Formula & Symmetry & System & Theory & Remark & Result \\
\hline
cadmium metastannate (CdSnO$_{3}$) & Pnma, orthorhombic & (100) facet, film 5.6 angstroms in thickness & PBEsol & - & CBM depth below vacuum 5.22 eV \\
Pt5Zn2Al & Pbam & (100) surface, 13.5 Å film & r2SCAN+SOC & - & work function Φ 4.91 eV \\
Au$_{2}$Mn$_{21}$C$_{6}$ & R3m, rhombohedral & dopants close together & r2SCAN & doubtful & average DOS within approximately ±0.4 eV of the Fermi level 0.750 states/eV per atom; degree of spin polarisation around E$_{F}$ 4.10 %; total spin moment m$_{s}$ of the cell 12.86 Bohr magnetons; largest local magnetic moment (spin contribution) 3.052 Bohr magnetons \\
ordered SrTa$_{0.5}$Nb$_{0.5}$O$_{3}$ & P4/mmm, tetragonal & neutral Nb-on-Ta antisite defect, relative to the pure elements, supercell of 40 atoms & r2SCAN & - & formation enthalpy 0.18 eV \\
RhPt2Sn4 & R-3m & (10-11) surface, 3.6 Å film & HSE06 & doubtful: the k-mesh, or the interpolation on it, may be too coarse & work function Φ 4.41 eV \\
TaZr$_{3}$Ca$_{4}$N$_{8}$ & R$\bar{3}$m, rhombohedral & As-on-N substitution (next to 3 Ca and 3 Zr), 1 out of 16 & LDA & - & average DOS within approximately ±0.4 eV of the Fermi level 0.144 states/eV per atom \\
IrCs$_{3}$H$_{6}$ & Fm$\bar{3}$m, cubic & - & PBEsol & - & CBM effective mass 0.49 m0 \\
(11$\bar{2}$0) SnMn$_{2}$F$_{6}$ surface & P$\bar{3}$1m, trigonal & film 5.5 angstroms in thickness & HSE03 & - & largest local magnetic moment (spin contribution) 4.327 Bohr magnetons \\
Ba2NiSbO6 & Fm-3m & Sn substituting for Sb, 1 in 4 & LDA & doubtful: it includes the strain energy of another functional's geometry & substitutional energy 0.45 eV \\
ScRhGa5 & P4/mmm & neutral Ga vacancy (12-fold site), 28-atom cell, from the pure elements & PBEsol & - & formation enthalpy 1.26 eV \\
In$_{2}$NP & Cm, monoclinic & Si-on-P substitution (site 3 of 3), 1 out of 9 & r2SCAN-L & doubtful: it includes the strain energy of another functional's geometry & substitutional energy 1.89 eV \\
SnZn$_{2}$Se$_{4}$ & I$\bar{4}$, tetragonal & vanadium-on-Sn substitution, 1 out of 5 & r2SCAN+rVV10 & - & calculated ε(lowest unoccupied) − ε(highest occupied) 0.467 eV \\